At the HSE06-D3(BJ)//r2SCAN+rVV10 level, the reaction Mg(C5H5)2(g) + H* → MgC5H5* + C5H6(g) (exchange with a surface group; the molecule's C atom bonds to the surface group's H atom, and the rest of the molecule stays on the surface) at a surface P atom on H-covered GaP(001)-2×2 (one H on each dimer, 1.18 nm² cell) (remark: not checked against measurements) shows an overall reaction energy, from separated reactants to separated products of -0.04 eV, a reaction energy from separated reactants to adsorbed products, before desorption of -0.38 eV and an energy of desorption of the gaseous product of 0.33 eV.

At the DD-PBE0 on HSE06 geometries level, a Ti–Si defect pair (Ti_Al–Si_Al) in AlN (aluminium nitride) (charge +1, spin 1/2, about C1 symmetry, nucleus: Al with 4 N at 1.87 to 1.95 Å, 3.17 Å from the atom with the most spin) shows a spin density integrated over the atom's Voronoi cell of 0.007 electrons.

According to HSE06-D3(BJ)//r2SCAN+rVV10, the etch step (*O)SiF3 + HF(g) + HF(g) → *OH + HF(g) + SiF4(g) (HF breaking the last Si-O back bond, with a second HF as the proton's relay; once the site has reacted with 2 HF) on silanol-terminated alpha-cristobalite SiO2 (101) surface, 4.9 OH nm⁻², all single silanols (simulation cell with a 1.63 nm² cross-section parallel to the surface) (remark: r2SCAN+rVV10 missed its lab check on barriers; a higher saddle may lie on the way; the saddle covers only a later part of the step; the saddle covers only part of the step) has a reverse activation energy from the adsorbed products of 1.10 eV.

According to HSE06, Au on Sn's site in rutile SnO2 (P42/mnm) (charge 0, spin 1/2, about C2h symmetry, nucleus: O with 2 Sn at 2.01 to 2.02 Å and 1 Au at 2.20 Å, 2.2 Å from the atom with the most spin, mean of 2 alike) has a l = 1 component of the spin population in the atom's PAW sphere of 0.183 electrons.

At the RPBE//rev-vdW-DF2 level, splitting of Rh(CH2CHCH2)3* into Rh(CH2CHCH2)2* and CH2CHCH2* on the (211) face of rhodium with preadsorbed oxygen at 7.9 × 10¹⁴ cm⁻² (1.78 nm² of surface per periodic cell) (remark: the reactant is unbound in this method, so this means little) shows an activation barrier relative to the adsorbed reactant of 0.26 eV.

At the r2SCAN-D4/SMD//B3LYP-D4 level, the aqueous cleavage of the Si-Si bond of Si(SiH3)3-SiH3 (a cluster model of silicon) by F⁻ with NH4⁺ (3 further explicit waters, etchant at 1 mol/L, its parts already together, direct path with no adduct) (remark: this method missed its lab check; no saddle was found, so a constrained structure stands in for it) shows a Gibbs free energy of the first transition state (Si-F bond formation and Si-Si bond cleavage) relative to the separated reactants at 25 °C of 142.6 kJ mol⁻¹.

At the r2SCAN+rVV10 level, a shorted capacitor of tetragonal (P4mm) BaTiO3 (001) on SrO-ended SrRuO3(001) and under SrO-ended SrVO3(001) (17 cation planes thick, ending in TiO2, cubic perovskite SrRuO3 and cubic perovskite SrVO3 strained to fit the film, abrupt single-domain model, polarized away from the top interface, at the interface that the polarization points toward) (remark: not checked against measurements) shows a number of contacts from film Ti to electrode Sr, normalized by interface area of 25.4 per nm², a shortest Ti(film)–Sr(electrode) distance of 3.40 Å, an average length of interfacial contacts between Ti atoms of the film and Sr atoms of the electrode of 3.40 Å, a number of contacts from film Ba to electrode Sr, normalized by interface area of 6.4 per nm², a shortest Ba(film)–Sr(electrode) distance of 3.98 Å and an average length of interfacial contacts between Ba atoms of the film and Sr atoms of the electrode of 3.98 Å.

At the r2SCAN ΔSCF on r2SCAN+rVV10 geometries level, a Br atom (bonded to Br; accepting an H bond from O) of intact adsorbed Br2 on hydroxylated m-HfO2(-111) with terminal and bridging OH coverages of 2.3 and 2.3 nm⁻² (at a coverage of 0.76/nm²) (remark: its lab check passed, but had no case like this) shows a Br 3d5/2 BE (vs. E_vac of the adsorbate-free surface, one-point calibration to experiment) of 74.51 eV.

According to PBEsol, vacancy-compensated N-doped tetragonal HfO2 (P42/nmc), with N on 3.12% of anion sites and vacancies on 1.56% of O sites (lattice-matched to the (001) plane of the polar phase at -2% biaxial strain, in its own lowest-energy orientation, Hf32O61N2 supercell) (remark: the same calculation in r2SCAN+rVV10 missed its lab check; the tetragonal cell is distorted, and is tetragonal only on average) has an average clamped static dielectric constant of 34.7, a static εr normal to the film (constant strain, C4 axis along the film normal) of 20.5, a lowest eigenvalue of the clamped static dielectric tensor of 20.5, an intermediate principal component of the static permittivity tensor (clamped) of 34.9 and an ε_max^S (static, largest principal value) of 48.7.

At the r2SCAN+rVV10 level, the etch step *GaF + *N + HF(g) + H2O(g) → *GaF-F + *N-H + H2O(g), where F is shared with Ga (HF splitting its H-F bond over GaF and N, with H2O as the proton's relay) on GaN(0001) with 0.75 ML F (relative to top-layer Ga) (1.05 nm² cell, N site starting with 1.95, 1.97, 1.98 and 1.99 Å bonds to Ga) (remark: not checked against measurements; other bonds change too; the polar slab has an unscreened field) shows a pre-reaction coadsorption energy of both molecules, negative when bound of -3.34 eV.

At the LDA level, (Sr, Ge)-codoped w-AlN with Sr on 25% and Ge on 25% of cation sites (stress-free, Al24Sr12Ge12N48 SQS supercell, one configuration) shows an ε11^S (static, ⊥ c) of 11.36 and a c-axis static dielectric constant, strain-clamped of 13.19.

At the r2SCAN level, Al substituting for W at the (211) twin boundary in C11b WSi2 (solute at the W site with the most free volume, 1 atom per 0.85 nm²) (remark: not checked against measurements) shows an energy change on moving the solute from a substitutional site in bulk WSi2 to the segregation site of -0.66 eV.

At the r2SCAN+rVV10 level, the reaction H(g) + Cl* → HCl(g) (abstraction by a radical) at a surface Si atom on 3C-SiC(001)-2×1 with H on all other surface sites (H* on an Si next to the site, 1.52 nm² cell) (remark: this method missed its lab check on barriers) shows an activation energy with respect to the adsorbed reactant of 0.40 eV, an energy of the transition state above the separated reactants of 0.33 eV, a reverse activation energy from the adsorbed products of 0.55 eV and a max(Ej − Ei) over all states i and later states j of the reaction path, including the desorbed state of 0.40 eV.

At the PBEsol level, a supported Sb_6 cluster on bare MgO(100) (lowest-energy structure found, unreacted with the surface) (remark: the same calculation in r2SCAN+rVV10 missed its lab check; a cluster changed between flat and heaped in this method; the flat form isn't level) shows a −E_form per atom of the adsorbed cluster, relative to isolated adatoms (positive = stable) of 1.91 eV, an adatom detachment energy (one atom, final state an isolated adatom) of 2.52 eV, a mean adsorption energy per atom relative to free atoms (positive = exothermic) of 2.68 eV, a ΔE of fission into supported clusters of size 4 and 2 of 1.13 eV and a ΔE of fission into supported clusters of size 3 and 3 of 1.89 eV.

At the r2SCAN ΔSCF level, an In atom (neighbours O at 2.15, 2.20, 2.26, 2.32 and 2.38 Å; H at 1.80 Å; nearest metal In at 3.33 Å; 1.8 Å from the defect) at an O vacancy holding one H (charge +1; as H on metal; the missing O was bonded to 4 In; nearest metals In at 2.0 Å, In at 2.4 Å, In at 2.5 Å, In at 2.6 Å and In at 3.4 Å) in amorphous In2O3 (remark: not checked against measurements; a learned potential made the glass; without the cell's charged background, about 0.2 eV higher per unit of positive charge) shows a core-electron binding energy shift ΔCEBE of In 3d from the In mean in the defect-free film of 0.10 eV.

According to r2SCAN with HSE06 band edges, an interstitial Mo atom (Mo_i) in monoclinic zirconium oxide (#14) (remark: a lower state may be missing; less sure for a partly filled d or f shell; a charge may not be stable; the host's gap may be too narrow) has a (0/-) thermodynamic transition level above the valence band edge of 4.70 eV, a (0/-) thermodynamic transition level below the conduction band edge of 0.51 eV, a (-/2-) thermodynamic transition level above the valence band edge of 4.93 eV and a (-/2-) thermodynamic transition level below the conduction band edge of 0.28 eV.

According to r2SCAN, Hf0.5Zr0.5O2 + 12.5 at.% Ga (cation basis), orthorhombic Pbca, antipolar, with 3.12% of O sites empty to balance the dopant charge (0% biaxial strain relative to the polar phase's (111) plane, lowest-energy orientation for this phase, one Hf14Zr14Ga4O62 SQS cell) (remark: not checked against measurements) has an energy relative to the polar o-phase (Pca2_1) film of 28.6 meV per formula unit.

At the HSE06 ΔSCF on r2SCAN+rVV10 geometries level, a surface O atom (bonded to 2 Al, and to B of the adsorbate; 0.2 Å above the adsorbate-free surface's top heavy atom; one of 2 alike) beside reacted BCl3 (split into BCl2 (on Al and O) and Cl (on Al)) on clean surface of Al2O3 in the amorphous phase (at a coverage of 0.90/nm²) (remark: its lab check passed, but had no case like this; one small patch, and a learned potential made the glass; other products may be lower) shows an O 1s BE (vs. E_vac of the adsorbate-free surface, one-point calibration to experiment) of 538.09 eV and a ΔBE(O 1s) vs. the substrate peak of 1.27 eV.

According to ωB97M-V//ωB97X-D3(BJ), gaseous NiH(iPr-amd) (name: (N,N'-diisopropylacetamidinato)hydridonickel) has a spin multiplicity of the ground state of 3.

At the HSE06 on r2SCAN geometries level, an O atom (bonded to 1 In and 2 Ga; 2.59 Å from the defect) at interstitial H (charge -1; as a hydroxyl; nearest metals Ga at 2.5 Å, Ga at 2.5 Å, Ga at 2.8 Å, In at 2.8 Å and In at 3.0 Å) in amorphous In-Ga-Zn-O (In:Ga:Zn = 1:2:1) (remark: such values missed their lab check; a learned potential made the glass; it may ionize in a larger cell; metals trap two of the electrons, and in HSE06 such forms are almost never as stable as charge +1; includes a lasting rearrangement of the glass) shows a nuclear quadrupole coupling constant C_Q of ¹⁷O of 5.32 MHz.

According to PBEsol on HSE06 geometries, a vacancy–Sr defect pair (V_O–Sr_Hf) in HfZrO4 (hafnium zirconate) (#7) (polar orthorhombic phase, Hf and Zr in alternate (001) planes, charge -1, spin 1/2, on the O site with 2 Hf and 1 Zr at a mean 2.11 Å, about C1 symmetry, nucleus: Zr with 6 O at 2.03 to 2.24 Å, with the most spin) (remark: the isotropic part is numerically unsure by about 3 MHz; the isotropic part lacks core polarization) has a ⁹¹Zr Fermi contact term A_iso of -102 MHz.

According to TASK on r2SCAN+rVV10 geometries, 2H-MoTe2 (P63/mmc) with a substitutional Nb_Mo density of 5.4×10²⁰ cm⁻³ (4.17% of the Mo sublattice) (layered bulk, neutral dopants in a periodic supercell, undoped r2SCAN+rVV10 lattice parameters, without SOC) (remark: not checked against measurements) has a Fermi level penetration into the valence band (rigid bands of the pure host, same hole density) of 0.131 eV and a DOS at the Fermi level in the rigid-band approximation (undoped host, same hole density) of 7.9e+21 per eV per cm³.

At the r2SCAN on HSE06 geometries level, Pb incorporated on the Zn sublattice (Pb_Zn) in ZnO (zinc(II) oxide) (charge +1, spin 1/2, about C3v symmetry, nucleus: O with 4 Zn at 1.98 to 2.02 Å, 3.16 Å from the atom with the most spin) (remark: in a test radical the isotropic part was over 25% off the all-electron value) shows an isotropic hyperfine interaction with the oxygen-17 nucleus of -3.20 MHz and an A_dip(¹⁷O) (A∥ = A_iso + 2A_dip) of -2.10 MHz.

According to r2SCAN, one impact of a neutral 50 eV Ar atom on hydrogen-terminated silicon (100) in the 2×1 reconstruction (one H at each end of every dimer) (0° incidence, aimed 0.1 Å from the midpoint of the widest opening between the uppermost atoms, line of flight 1.91 Å from a Si atom lying 1.2 Å beneath the top and 0.15 Å from another Si atom lying 2.5 Å beneath the top, T_slab = 0 K, at the force maximum on the projectile) (remark: not checked against measurements; one trajectory, not a mean) has a potential energy relative to the slab at rest and the projectile at infinity of 24.33 eV.

According to HSE06, In on P's site in zinc-blende InP (F-43m) (net spin 0 μB at charge +4 and 1 μB at charge +3) (remark: one charge is never the lowest (negative U); the carrier changes its orbital on the way; such barriers missed their lab check, and real ones can be far lower) has a Marcus activation energy for electron capture by the defect in charge state +4 of 0.13 eV, a classical hole trapping barrier from configuration-coordinate potential energy curves, defect charge +3 before capture of 0.02 eV and a nonradiative hole capture barrier in the Marcus approximation, charge state +3 before capture of 0.01 eV.

According to harmonic transition-state theory on rev-vdW-DF2, the surface reaction CH2CCHC(CH2)O_ads → CH2C(O)CHCCH_ads + H_ads on RuAl(110), Al/Ru termination (remark: this method missed its lab check on barriers) has a lg(k_fwd/s⁻¹) at 200 °C of 12.3, a lg(k_fwd/s⁻¹) at 300 °C of 12.5, a lg(k_fwd/s⁻¹) at 400 °C of 12.6 and a base-10 logarithm of the per-site reverse rate constant in s⁻¹ at 300 °C and unit coverages of 7.9.

According to r2SCAN, an In atom (bonded to 5 O; 3.73 Å from the defect) at an O vacancy with one H 2.1 Å away (charge -1; as H on metal; the missing O was bonded to 2 In and 1 Ga; the metals nearest to the vacant site are Ga at 1.6 Å, In at 2.0 Å, In at 2.2 Å, In at 3.7 Å and Ga at 3.7 Å) in amorphous oxide of In and Ga in the atomic ratio 1:1 (remark: not checked against measurements; a learned potential made the glass; it may ionize in a larger cell; metals trap two of the electrons, and in HSE06 such forms are almost never as stable as charge +1; without the cell's charged background, about 0.2 eV higher per unit of positive charge; with the core hole its sign may differ) has an initial-state contribution to the In 1s binding energy shift from the average over In atoms in the defect-free film of 0.07 eV and an In 1s binding energy shift in the initial-state approximation, relative to the same atom without the defect of 0.10 eV.

At the r2SCAN+rVV10 level, dicobalt hexacarbonyl tert-butylacetylene adsorbed on Si0.5Ge0.5(100), with OH on each dimer's Si and H on its Ge, on alternate sides of the row (0.41 intact molecules per nm²) (remark: one random arrangement of the alloy) shows a shortest O-H···O hydrogen bond length, from surface H to acceptor O of 2.14 Å and a largest change in Co–C bond distance upon adsorption of 0.013 Å.

At the HSE06-D3(BJ)//r2SCAN+rVV10 with a ωB97M-V cluster correction level, the etch step (*N)2(*NH)SiBr + H2O(g) → (*N)2(*NH)Si(OH) + HBr(g) (H2O replacing Br) on (0001) surface of β-Si3N4 terminated by NH2 (6.0 nm⁻²) and NH (6.0 nm⁻²) (computational cell spanning 1.50 nm² in the surface plane) (remark: not checked against measurements; a better way to the gas may need less) shows a desorption energy E_des of the volatile product of 0.42 eV.

At the RPBE on r2SCAN geometries level, Y migration by the vacancy mechanism in Ta2AlC (P63/mmc) (starting from Y on Al's site and a vacancy of Al, whose lowest pair has Y moved to Ta's site) (remark: the same calculation in r2SCAN missed its lab check; an upper bound) shows a diffusion activation energy at constant vacancy concentration of 0.75 eV.

According to PBEsol ΔSCF on HSE06 geometries, a Si atom (bonded to 1 H at 1.47 Å, 1 O at 1.65 Å and 2 Si at 2.28 to 2.31 Å; bonded to the added O; 1.2 Å into the Si from the interface) at interstitial O (charge 0; 0.1 Å into the Si from the interface) in a stack of 1.5% biaxially compressed SiO2/Si(001) (remark: atoms' shifts narrowly missed their lab check; one small model of the interface; the frozen core made Si's shifts 12% too large in test molecules) has a defect-induced shift in the Si 2p binding energy of the same atom of 0.80 eV, an initial-state term of ΔEB(Si 2p) relative to the same atom in the defect-free model of 0.62 eV and a final-state contribution to the Si 2p core-level shift relative to the same atom without the defect of 0.18 eV.

According to LAK on r2SCAN geometries, an O atom (bonded to 2 Ga and 1 Zn; 3.12 Å from the defect) at an O vacancy (charge 0; the missing O was bonded to 1 Ga and 2 Zn; nearest metals Ga at 1.5 Å, Zn at 1.6 Å, Zn at 2.5 Å, Ga at 3.2 Å and Ga at 3.5 Å) in amorphous oxide of Ga and Zn in the atomic ratio 5:1 (remark: such values missed their lab check; a learned potential made the glass) has a nuclear quadrupole coupling constant C_Q of ¹⁷O of 4.13 MHz.